## In5PAs4 [Imm2], (010) surface, 10.7 Å film
HSE03 results
calculated direct band gap: 1.252 eV

## Zr4AgZn(101) surface [P4/mmm, no. 123], 9.4 Å slab
r²SCAN results
N(E) within ~0.2 eV of E_F: 1.002 states/eV per atom

## Re2SSeTe2 [P-1], sheet, 1 layer
LDA results
remark: doubtful: it includes the strain energy of another functional's geometry
heat of formation: -0.31 eV atom⁻¹

## Mo3VS3Se5 [P3m1, no. 156], Al on the Mo site (site 1 of 3), 1/9 substitution
SevenNet-l3i5 (machine-learned potential) results
remark: doubtful: it includes the strain energy of another functional's geometry
ΔE_sub: 1.29 eV

## FeNbGe2 [P4/nmm, no. 129]
GGA-PBEsol results
remark: without LO-TO splitting
ω_max(Γ): 275 cm⁻¹

## Zr2CSi(100) surface [Pmn21, no. 31], 6.4 Å slab
r²SCAN results
calculated E_gap: 0.00 eV

## LaRhGe(001) surface [C2/m, no. 12], 20.7 Å slab
r²SCAN+SOC results
N(E) within ~0.2 eV of E_F: 0.473 states/eV per atom

## MgIn2Ga [F222, no. 22]
GGA-PBEsol results
N(E) within ~0.4 eV of E_F: 0.394 states/eV per atom